DFT results

ωB97M-V//r2SCAN+rVV10 predicts that the reaction N-H* + Ru(EtCp)(dmpd) → N-Ru(dmpd)* + EtCpH (Ru(EtCp)(dmpd) = (2,4-dimethylpentadienyl)(ethylcyclopentadienyl)ruthenium) at a full inhibitor layer of acetic acid (bound by AcOH + NH2* → C2H3O2* + NH3; 4.3 per nm²), less one molecule per cell, on amorphous Si3N4 with 4.3 NH2 and 4.3 NH per nm² (1.16 nm² cell) (remark: not checked against measurements; a spectator ligand has slipped on or left its metal; its edge-sharing tetrahedra may be unusually reactive; one patch of a glass that a learned potential made; the slab has a lower form) has an E_TS relative to the separated reactants of 2.25 eV, an activation energy E_a referenced to the adsorbed state of 3.41 eV, a TS energy on the inhibited surface relative to that on the uninhibited surface, each at its best site of 0.81 eV and an energy change of reaction from isolated reactants to adsorbed products of 1.91 eV.
optB88-vdW//r2SCAN+rVV10 predicts that the reaction O-H* + Ru(EtCp)2 → O-Ru(EtCp)* + EtCpH (Ru(EtCp)2 = bis(ethylcyclopentadienyl)ruthenium) at a full inhibitor layer of aniline (bound by aniline + OH* → C6H6N* + H2O; 4.2 per nm²) on OH-terminated amorphous HfO2 (6.7 OH nm⁻²) (1.19 nm² periodic slab model) (remark: not checked against measurements; from a constrained structure, not a true saddle; one patch of a glass that a learned potential made) has an E_TS relative to the separated reactants of 4.32 eV, an activation energy E_a referenced to the adsorbed state of 5.32 eV and a TS energy on the inhibited surface relative to that on the uninhibited surface, each at its best site of 3.91 eV.
rev-vdW-DF2//r2SCAN+rVV10 gives the reaction [C2H3O2]* + Ru(chd)(CO)3 → [C2H3O2]Ru(chd)(CO)2* + CO (Ru(chd)(CO)3 = tricarbonyl(1,3-cyclohexadiene)ruthenium) at a full inhibitor layer of acetic acid (bound by AcOH → C2H3O2* + ½ H2; 7.6 per nm²), less one molecule per cell, on clean (0001) facet of Ru (1.57 nm² periodic slab model) (remark: not checked against measurements; from a constrained structure, not a true saddle) an E_TS relative to the separated reactants of 1.97 eV and an activation energy E_a referenced to the adsorbed state of 2.33 eV.
r2SCAN+rVV10 gives the reaction TaCl5 → TaCl4* + Cl* at a full inhibitor layer of (dimethylamino)trimethylsilane (bound by SiMe3(NMe2) → SiC5H14N* + ½ H2; 2.0 per nm²), less one molecule per cell, on clean (110) facet of W (1.48 nm² periodic slab model) (remark: not checked against measurements) an E_TS relative to the separated reactants of -4.27 eV, an activation energy E_a referenced to the adsorbed state of 0.88 eV and an energy change of reaction from isolated reactants to adsorbed products of -5.48 eV.
HSE06-D3(BJ)//r2SCAN+rVV10 predicts that the reaction [C4H10O3P]* + Ru(tmm)(CO)3 → [C4H10O3P]Ru(tmm)(CO)2* + CO (Ru(tmm)(CO)3 = tricarbonyl(trimethylenemethane)ruthenium) at a full inhibitor layer of butylphosphonic acid (bound by BuPO3H2 + OH* → PC4H10O3* + H2O; 5.4 per nm²) on OH-terminated amorphous Al2O3 (7.2 OH nm⁻²) (1.11 nm² periodic slab model) (remark: not checked against measurements; from a constrained structure, not a true saddle; one patch of a glass that a learned potential made; the reference layer relaxed to a lower form; the slab has a lower form) has an E_TS relative to the separated reactants of 3.37 eV and an activation energy E_a referenced to the adsorbed state of 3.90 eV.
r2SCAN+rVV10 predicts that the reaction [C2H5O]* + HfCl4 → Cl* + [C2H5O]HfCl3 at a full inhibitor layer of ethanol (bound by EtOH → C2H5O* + ½ H2; 6.7 per nm²) on pristine (100) surface of TiN (1.78 nm² periodic slab model) (remark: not checked against measurements; from a constrained structure, not a true saddle; the constraint may raise the top) has an E_TS relative to the separated reactants of 1.19 eV and an activation energy E_a referenced to the adsorbed state of 1.57 eV.
HSE06-D3(BJ)//r2SCAN+rVV10 predicts that the reaction O-H* + MoOCl4 → O-MoOCl3* + HCl at a full inhibitor layer of trimethoxy(propyl)silane (bound by Si(nPr)(OMe)3 + H* → SiC5H13O2* + CH4O; 2.8 per nm²), less one molecule per cell, on amorphous SiO2 with 4.1 OH per nm² (1.45 nm² cell) (remark: not checked against measurements; one patch of a glass that a learned potential made; the slab has a lower form) has an E_TS relative to the separated reactants of -0.24 eV, an activation energy E_a referenced to the adsorbed state of 0.85 eV, a TS energy on the inhibited surface relative to that on the uninhibited surface, each at its best site of 0.17 eV, an energy change of reaction from isolated reactants to adsorbed products of -0.59 eV and a net reaction energy with reactants and products at infinite separation of 0.02 eV.
optB88-vdW//r2SCAN+rVV10 predicts that the reaction [C5H4N]* + Hf(NEtMe)4 → NEtMe* + [C5H4N]Hf(NEtMe)3* (Hf(NEtMe)4 = tetrakis(ethylmethylamido)hafnium) at a full inhibitor layer of pyridine (bound by pyridine → C5H4N* + ½ H2; 4.7 per nm²) on bare Cu(111) (1.48 nm² cell) (remark: not checked against measurements; a surface atom is drawn up, over an unknown barrier; from a constrained structure, not a true saddle) has an E_TS relative to the separated reactants of 2.63 eV and an activation energy E_a referenced to the adsorbed state of 3.58 eV.
r2SCAN+rVV10 predicts that the reaction [C4H9O3P]H* + Mo(NtBu)2(NMe2)2 → [C4H9O3P]Mo(NtBu)2(NMe2)* + HNMe2 (Mo(NtBu)2(NMe2)2 = bis(tert-butylimido)bis(dimethylamido)molybdenum) at a full inhibitor layer of butylphosphonic acid (bound by BuPO3H2 → PC4H10O3* + ½ H2; 5.9 per nm²) on bare Mo(110) (1.54 nm² cell) (remark: not checked against measurements; from a constrained structure, not a true saddle) has an E_TS relative to the separated reactants of 5.84 eV and an activation energy E_a referenced to the adsorbed state of 6.46 eV.
r2SCAN+rVV10 predicts that the reaction Si-O + HCl → Si-Cl + H-O of one molecule with one Si-O bond in organosilicate glass (SiCOH) with one methyl group to each Si (modelled as Si22C22O33H66) (at one 1.61 Å bond picked as typical, with the attacked Si bonded to 3 O and 1 C, and the leaving O to 2 Si at an angle of 149° to the bond) (remark: barely checked against measurements; the glass is a bond-switching model; probably about 0.2 eV too low, to judge by coupled cluster on molecules) has a ΔE‡ (relative to the separated gas molecule and glass) of 1.27 eV and an energy barrier relative to the most stable pre-reaction complex at the bond of 1.76 eV.
r2SCAN+rVV10 predicts that the reaction [C4H9S]* + Hf(NMe2)4 → NMe2* + [C4H9S]Hf(NMe2)3 (Hf(NMe2)4 = tetrakis(dimethylamido)hafnium) at a full inhibitor layer of butanethiol (bound by BuSH + OH* → C4H9S* + H2O; 5.2 per nm²) on OH-terminated amorphous InGaZnO4 (6.9 OH nm⁻²) (1.16 nm² periodic slab model) (remark: not checked against measurements; a higher saddle may lie on the way; from a constrained structure, not a true saddle; one patch of a glass that a learned potential made; the slab has a lower form) has an E_TS relative to the separated reactants of 1.55 eV and an activation energy E_a referenced to the adsorbed state of 2.27 eV.
rev-vdW-DF2//r2SCAN+rVV10 gives the reaction O-H* + Ti(NMe2)4 → O-Ti(NMe2)3* + HNMe2 (Ti(NMe2)4 = tetrakis(dimethylamido)titanium) at a full inhibitor layer of aniline (bound by aniline + OH* → C6H6N* + H2O; 2.7 per nm²) on amorphous TiO2 with 4.1 OH per nm² (1.46 nm² cell) (remark: not checked against measurements; one patch of a glass that a learned potential made; the top may be a constrained point on the way into the layer) an E_TS relative to the separated reactants of -0.38 eV and an activation energy E_a referenced to the adsorbed state of 0.64 eV.